When Sr2PtO2S2 (Imm2) (+1% uniaxial strain along [001]) is calculated with PBE, the volume is 19 Å³ per atom.